DFT results

Q: What does r2SCAN give for La3Mg2Pd4 (space group C2/m, no. 12)?
A: The mean Bader basin volume (La) is 24.4 Å³, the mean Bader basin volume (Mg) is 8.5 Å³ and the mean Bader basin volume (Pd) is 30.4 Å³.

Q: What does r2SCAN+rVV10 give for RbNbBr3Cl3 (space group R3m, no. 160)?
A: The distance to the next valence band is 0.00 eV.

Q: What does r2SCAN give for Hf6Ni2S (space group C2/m, no. 12)?
A: The states at the Fermi level per eV per atom of its element (Hf 5d) is 0.81, the states at the Fermi level per eV per atom of its element (Ni 3d) is 0.40 and the states at the Fermi level per eV per atom of its element (S 3p) is 0.079.

Task: estimate the r2SCAN+U result for CuSc2NpO8 (space group C2/m, no. 12) (remark: Its Cu is formally divalent, but has no moment here. Opposed spins weren't tried, and may lie lower and have a far wider gap, so this state and its values may be false).
Answer: mean Bader charge (Cu) 1.33 e, mean Bader charge (Sc) 2.13 e, mean Bader charge (Np) 2.98 e and mean Bader charge (O) -1.07 e

Q: What does r2SCAN give for Ti3Nb3Sb2 (space group Pmm2, no. 25)?
A: The states at the Fermi level is 1.16 per eV per atom.

Task: estimate the r2SCAN result for ScHf2TiN4 (space group P2/m, no. 10).
Answer: bulk modulus 239 GPa

Q: What does r2SCAN give for LaAg3Au (space group I4mm)?
A: The resistivity times mean free path along worst axis is 19.8 ×10⁻¹⁶ Ω m².

Q: What does r2SCAN+rVV10 give for La8Sb3AsTe4 (space group R-3m, no. 166)?
A: The states at Fermi level with spin-orbit coupling is 0.42 per eV per atom.